Computed values

| crystal | theory | interface energy per unit area [J/m²] |
|---|---|---|
| Si (110) covered by Y3Si5, with segregated Sc | r²SCAN | 0.34 |